gaseous PtCl4⁺, doublet, rearranged, cation of: platinum tetrachloride; ωB97X-D3(BJ) (remark: a ground state's spin is unsure); shortest Pt-Cl distance: 2.131 Å